First-principles data

| Formula | Case | Method | Remark | Isotropic C-13 hyperfine coupling of the atom with the most spin (charge state +1) [MHz] |
|---|---|---|---|---|
| extra carbon atom in an interstitial position near the SiO<sub>2</sub>/SiC(11-20) boundary (4H polytype) | amorphous SiO<sub>2</sub> side of interface 2, depth 2.5 Å, bound to 2 O and 1 Si in the +2 charge state, 2 O and 1 Si in the -2 state | HSE | one site in one model; the defect moves or rebonds away from this site; this method missed its lab check | 91.0 |